First-principles data

CaRhCu₄ (F4̄3m) / r2SCAN / average DOS within approximately ±0.4 eV of the Fermi level: 0.381 states/eV per atom
Li₆AgPdGa₄Al₆ (P6̄2m) / BEEF-vdW / average DOS within approximately ±0.4 eV of the Fermi level: 0.289 states/eV per atom / ΔE_mix vs. P6̄2m Li₃PdGa₂Al₃ and P6̄2m Li₃AgGa₂Al₃: -0.156 meV atom⁻¹